First-principles data

crystal, symmetry, functional, atomic volume [Å^3/atom]
Zr3CN2, C2/m, r2SCAN+D3(BJ), 12.3